At the PBE0-D3(BJ)/SMD//B3LYP-D4 level, the aqueous cleavage of the Ge-O bond of GeH2(GeH3)-OH (a cluster model of germanium) by F⁻ (explicit solvation by 3 further H2O, 1 mol dm⁻³ etchant, by an associative mechanism) (remark: this method missed its lab check; no saddle was found, so a constrained structure stands in for it; in ωB97M-V/SMD it lies below a neighboring minimum, so is no barrier from that side) shows a relative free energy of TS2 at 25 °C (Ge-O cleavage, separated reactants taken as zero) of 79.9 kJ/mol. According to ωB97M-V/C-PCM//B3LYP-D4, the aqueous-phase hydrolysis of the Si-O linkage by water in the Si(OH)2F-OSi(OH)3 cluster representing SiO2 (associative mechanism, in pure water, 2 extra water molecules treated explicitly) (remark: this method missed its lab check; in ωB97M-V/SMD it lies below a neighboring minimum, so is no barrier from that side) has a Gibbs free energy change from the isolated reactants to the second transition state (hydrogen transfer) at 25 °C of 52.9 kJ/mol and a free energy of the third activated complex (H transfer) relative to the sum of the individual reactant free energies at 25 °C of 57.7 kJ/mol. According to ωB97M-V/C-PCM//B3LYP-D4, the cleavage of the Si–O bond in SiF3-OH by aqueous H2PO4⁻ (explicit solvation by 3 further H2O, 1 mol dm⁻³ etchant, by an associative mechanism) (remark: this method missed its lab check; in ωB97M-V/SMD it lies below a neighboring minimum, so is no barrier from that side) has a Gibbs free energy change from the isolated reactants to the second transition state (hydrogen transfer) at 25 °C of 2.5 kJ/mol. At the r2SCAN-D4/SMD//B3LYP-D4 level, the wet-etch step in which OH⁻(aq) breaks the Ge-Ge bond of Ge(SiH3)2(OH)-GeH3 (cluster model of SiGe) (explicit solvation by 3 further H2O, 1 mol dm⁻³ etchant, by an associative mechanism) (remark: this method missed its lab check) shows a Gibbs free energy ΔG at 25 °C of the second transition state, in which the Ge–Ge bond breaks, referenced to infinitely separated reactants of 69.2 kJ/mol. At the r2SCAN-D4/SMD//B3LYP-D4 level, Si–H bond oxidation in SiH2(OH)-H by aqueous peracetic acid (PAA) (3 additional explicit water molecules, 1 M etchant, stepwise oxidation) (remark: this method missed its lab check; in ωB97M-V/SMD it lies below a neighboring minimum, so is no barrier from that side) shows a Gibbs free energy of TS2 (2 H transfers) relative to the separated reactants at 25 °C of 48.5 kJ/mol. According to ωB97M-V/C-PCM//B3LYP-D4, H3PO4-assisted hydrolysis of the Ge–Ge bond in the germanium cluster model GeH(GeH3)2-GeH3 in aqueous solution (extra explicit H2O: 3, etchant: 1 mol/L, pathway: direct, no adduct) (remark: this method missed its lab check; in ωB97M-V/SMD it lies below a neighboring minimum, so is no barrier from that side) has a Gibbs free energy change from the isolated reactants to the second transition state (hydrogen transfer) at 25 °C of 181.1 kJ/mol. According to PBE0-D3(BJ)/SMD//B3LYP-D4, the aqueous cleavage of the Si-Si bond of SiH3-SiH3 (a cluster model of silicon) by HF (4 further explicit waters, etchant at 1 mol/L, associative path) (remark: this method missed its lab check; a structure keeps a stray imaginary mode) has a free energy of the second transition state (Si–Si bond breaking with hydrogen transfer) with respect to the isolated reactants at 25 °C of 104.4 kJ/mol. At the ωB97M-V/SMD//B3LYP-D4 level, H3O⁺-assisted hydrolysis of GeH2(OH)–SeGeH3 (a cluster mimicking GeSe) at the Ge–Se bond in water (explicit solvation by 3 further H2O, 1 mol dm⁻³ etchant, by an associative mechanism) (remark: this method missed its lab check; the vibrations don't confirm a saddle; probably too high, as the hydronium must stay beside the bond) shows a Gibbs energy of the Ge–O bond-forming transition state (TS2) at 25 °C measured from the reactants at infinite separation of 99.6 kJ/mol. At the ωB97M-V/SMD//B3LYP-D4 level, the GeF3-NHGe(OH)3 + HF reaction in water (Ge–N cleavage, cluster model of an oxidized Ge nitride surface) (explicit solvation by 3 further H2O, 1 mol dm⁻³ etchant, by an associative mechanism) (remark: this method missed its lab check; in ωB97M-V/SMD it lies below a neighboring minimum, so is no barrier from that side) shows a Gibbs free energy change from the isolated reactants to the second transition state (hydrogen transfer) at 25 °C of 9.0 kJ/mol and a Gibbs free energy change at 25 °C from the separated reactants to the third transition state (2 H transfers) of 11.6 kJ/mol. According to ωB97M-V/C-PCM//B3LYP-D4, the NH3-aided breaking of the Si-H bond of SiH3-H by H2O under aqueous conditions (explicit solvation by 3 further H2O, 1 mol dm⁻³ etchant, by an associative mechanism) (remark: this method missed its lab check; no saddle was found, so a constrained structure stands in for it) has a relative free energy of TS2 at 25 °C (Si-H cleavage, separated reactants taken as zero) of 97.1 kJ/mol. At the r2SCAN-D4/SMD//B3LYP-D4 level, the splitting of the silicon model compound SiH2(SiH3)-SiH3 at the Si-Si bond by the F⁻ anion in water (explicit solvation by 2 further H2O, 1 mol dm⁻³ etchant, by an associative mechanism) (remark: this method missed its lab check; no saddle was found, so a constrained structure stands in for it) shows a Gibbs free energy ΔG at 25 °C of the second transition state, in which the Si–Si bond breaks, referenced to infinitely separated reactants of 90.2 kJ/mol. At the PBE0-D3(BJ)/SMD//B3LYP-D4 level, the aqueous cleavage of the Si-As bond of SiH2(OH)-AsH2 (a cluster model of arsenic-doped silicon) by OH⁻ with N(CH3)4⁺ (microsolvated by 3 additional H2O, c(preassociated etchant) = 1 mol/L, associative path) (remark: this method missed its lab check; in ωB97M-V/SMD it lies below a neighboring minimum, so is no barrier from that side) shows a relative free energy of TS2 at 25 °C (Si-As cleavage, separated reactants taken as zero) of -7.9 kJ/mol. According to r2SCAN-D4/SMD//B3LYP-D4, the cleavage of the Ti-N bond by aqueous F⁻ in the TiF3-NHTi(OH)3 cluster model of an oxidized Ti nitride surface (extra explicit waters: 3, etchant: 1 M, path: new group binds to the metal first) (remark: this method missed its lab check; no saddle was found, so a constrained structure stands in for it; includes the metal's uptake of water; the metal may hold too few waters; forms with a further bridge, which can be much lower, were left out) has a relative free energy of TS2 at 25 °C (Ti-N cleavage, separated reactants taken as zero) of -80.8 kJ/mol. According to r2SCAN-D4/SMD//B3LYP-D4, the aqueous cleavage of the Si-N bond of SiF2-NH in the ring SiF2NH(SiH2NH)3 (a cluster model of silicon nitride) by OH⁻ (3 further explicit waters, etchant at 1 mol/L, associative path) (remark: this method missed its lab check; in ωB97M-V/SMD it lies below a neighboring minimum, so is no barrier from that side) has a Gibbs free energy of TS2 (2 H transfers) relative to the separated reactants at 25 °C of 12.8 kJ/mol and a free energy of the third activated complex (H transfer) relative to the sum of the individual reactant free energies at 25 °C of -3.5 kJ/mol. At the PBE0-D3(BJ)/SMD//B3LYP-D4 level, the wet-etch step in which OH⁻(aq) breaks the Si-Si bond of Si(OH)3-Si(GeH3)3 (cluster model of SiGe) (explicit solvation by 3 further H2O, 1 mol dm⁻³ etchant, by an associative mechanism) (remark: this method missed its lab check; in ωB97M-V/SMD it lies below a neighboring minimum, so is no barrier from that side) shows a Gibbs free energy ΔG at 25 °C of the second transition state, in which the Si–Si bond breaks, referenced to infinitely separated reactants of 10.7 kJ/mol. At the ωB97M-V/SMD//B3LYP-D4 level, HF-mediated Si–N bond cleavage in the Si(NH2)2(OH)-NHSiH3 cluster model of SiN_x in water (explicit solvation by 2 further H2O, 1 mol dm⁻³ etchant, by an associative mechanism) (remark: this method missed its lab check; in ωB97M-V/SMD it lies below a neighboring minimum, so is no barrier from that side) shows a Gibbs free energy change from the isolated reactants to the second transition state (hydrogen transfer) at 25 °C of -6.6 kJ/mol, a free energy of the third activated complex (H transfer) relative to the sum of the individual reactant free energies at 25 °C of -8.8 kJ/mol and a ΔG(TS5) vs. separated reactants (H transfer, 25 °C) of -18.6 kJ/mol.